Calculated properties

r2SCAN run on Na3BiO4 [I-42m, tetragonal] finished: isotropic shear modulus μ (Hill approximation) = 13.83 GPa, Young's modulus E in the Hill approximation = 37.70 GPa, C11 = 52.85 GPa, C12 = 42.18 GPa, C13 = 41.97 GPa